| Formula | System | Method | Remark | Oxygen-17 quadrupolar coupling C_Q [MHz] |
|---|---|---|---|---|
| amorphous InGaZnO₄ quenched at 3 K/ps | O atom (bonded to 3 In and 1 Zn; 2.84 Å from the defect) at interstitial H (charge -1; as a hydroxyl; nearest metals Zn at 2.3 Å, Zn at 2.6 Å, Zn at 2.6 Å, In at 2.7 Å and Zn at 2.9 Å) | HSE06 on r2SCAN geometries | such values missed their lab check; a learned potential made the glass; metals trap two of the electrons, and in HSE06 such forms are almost never as stable as charge +1; includes a lasting rearrangement of the glass | 1.73 |